Computed values

compound; space group; case; functional; remark; result
tetragonal ScRu2GeP; I4mm; keeping the LaRu2GeP lattice; PET-MAD-S 1.6 (machine-learned potential); without LO-TO splitting; highest phonon wavenumber at q = 0 (without LO–TO splitting) 344 1/cm
tetragonal LaAgOSe; P4/nmm; uniaxial strain ε = +2% along [001]; MACE-MPA-0 (machine-learned potential); without LO-TO splitting; highest phonon wavenumber at q = 0 (without LO–TO splitting) 426 1/cm
monoclinic LuBiO4; P2/c; -; GGA-PBEsol; -; Debye characteristic temperature from elastic data 241.7 K
monoclinic HfTaVSi6; P2; -; GGA-PBEsol; -; E_form -0.57 eV atom⁻¹
tetragonal SrPtMg2Si; I4mm; -; HISS; -; electronic density of states near the Fermi level (within about 0.2 eV) 0.278 states/eV per atom
Sc3NiCu2; Cmmm; +3% biaxial strain in the (001) plane, other dimensions held; AM05; -; calculated band gap 0.00 eV
full-Heusler HfCo2Ga; -; -; GGA-PBEsol; -; "electronic density of states near the Fermi level (within about 0.2 eV) 0.436 states/eV per atom; ⟨vF⟩ 3.505 10⁵ m/s; spin polarization near EF 60.25 %; max. atomic spin moment ms 0.565 μB"
full-Heusler ScPd2Sn; -; uniaxial strain ε = +1% along [001]; r²SCAN; -; "electronic density of states near the Fermi level (within about 0.2 eV) 0.449 states/eV per atom; ⟨vF⟩ 5.296 10⁵ m/s; isotropically averaged Drude plasma energy 4.504 eV; basal-plane Drude plasma energy ħω_p 4.459 eV; ħω_p,c 4.594 eV; ρ × λ (directional average) 14.13 10⁻¹⁶ Ω m²"
rock-salt CaO; Fm-3m; -2% biaxial strain in the (110) plane; GGA-PBEsol; -; minimum optical phonon frequency ω_min at the Γ point (imaginary modes negative) 277.3 1/cm
trigonal Ba3HfTi2O9; P-3m1; -; GGA-PBEsol; -; mean atomic volume 13.1 Å³/atom
tetragonal BaPtSnSi2; I4mm; -; r²SCAN; -; "electronic density of states near the Fermi level (within about 0.4 eV) 0.325 states/eV per atom; maximum phonon frequency at Γ (simulation cell) 291.1 1/cm; excess enthalpy over a mechanical mixture of I4mm BaPtSn3 and I4mm BaPtSi3 42.11 meV/atom"
rhombohedral VFeF6; R-3; -; HSE12; -; "Hill shear modulus 37.02 GPa; VRH Young's modulus 73.29 GPa; single-crystal elastic constant C11 67.75 GPa; single-crystal elastic constant C12 -27.97 GPa; single-crystal elastic constant C13 19.45 GPa; single-crystal elastic constant C33 94.66 GPa"
L21 VNi2Al; -; -; rSCAN; -; "electronic density of states near the Fermi level (within about 0.2 eV) 0.819 states/eV per atom; ⟨vF⟩ 2.493 10⁵ m/s"
tetragonal MgLaGe2; P4/mmm; -; r²SCAN; doubtful; minimum optical phonon frequency ω_min at the Γ point (imaginary modes negative) 51.51 1/cm
CsNaSeF6; P312; +2% biaxial strain in the (0001) plane; GGA-PBEsol; -; total (electronic + ionic) dielectric constant 8.9
tetragonal PdAuZn; I4mm; (001) biaxial strain, ε = +2.25%; HSE; -; calculated band gap 0.00 eV
cubic CdLaYAl; F-43m; -; HSE; -; calculated band gap 0.00 eV
orthorhombic CdHgZnSe3; Imm2; -; PET-OMAD-S (machine-learned potential); -; "minimum optical phonon frequency ω_min at the Γ point (imaginary modes negative) 27.04 1/cm; mean phonon thermal conductivity κph at a temperature of 300 K 1.302 W/m·K; average lattice thermal conductivity of the isotopically pure crystal at 300 K 1.314 W/m·K"
tetragonal Sc2TiGeC; P4/mmm; -; MACE-MPA-0 (machine-learned potential); -; mean atomic volume 16.6 Å³/atom
rhombohedral Ga4BAs5; R3m; -; HSE; doubtful: it includes the strain energy of another functional's geometry; E_form -0.26 eV atom⁻¹
HfNb2; Cmmm; on the lattice of TaNb2; HSE; -; minimum optical phonon frequency ω_min at the Γ point (imaginary modes negative) 83.80 1/cm
stannite silver zinc tin sulfide; -; +1% biaxial strain parallel to (110), zero out-of-plane strain; HSE; -; calculated band gap 1.37 eV
monoclinic Lu4PAsBiSb; P2/m; keeping the Sc4PAsBiSb lattice; r2SCAN+SOC; -; electronic density of states near the Fermi level (within about 0.2 eV) 0.163 states/eV per atom
orthorhombic FeSbS; Pmn21; -; r²SCAN; -; calculated band gap 0.00 eV
TiNbSiC; P-6m2; on the lattice of TiNbGaC; DFT-LDA; -; electronic density of states near the Fermi level (within about 0.2 eV) 0.479 states/eV per atom
tetragonal Zn2STe; P-4m2; uniaxial strain ε = +1.6% along [001]; Stillinger-Weber (force field); -; "ΔE vs. the undeformed cell 1.198 meV/atom; longitudinal stress in uniaxial tension (+) or compression (−) 0.977 GPa"
Lu2BiAsO8; C2; -; r2SCAN+rVV10; -; mean atomic volume 11.9 Å³/atom
tetragonal Hf4RhCd; P4/mmm; keeping the Hf4RhIn lattice; TPSS; -; electronic density of states near the Fermi level (within about 0.2 eV) 0.682 states/eV per atom
rhombohedral La2Rh3Au; R-3m; -; HSE; -; bulk modulus B 136 GPa
tetragonal HfAg2; P4/nmm; external pressure of 5 GPa; HSE; -; calculated band gap 0.00 eV
orthorhombic TaPtSi; Pnma; -; r²SCAN; -; bulk modulus B 240 GPa
tetragonal CaY2Ag2Au; I4mm; -; MACE-MPA-0 (machine-learned potential); -; mean atomic volume 24.5 Å³/atom